formula & symmetry & system & method & remark & transition level ε(0/−) measured from the VBM [eV] & transition level ε(0/−) measured down from the CBM [eV] \\
\hline
MgCdSi2P4 & No. 82 & C_P defect & hybrid DFT (HSE06) & further charges may be stable & 0.29 & 1.83 \\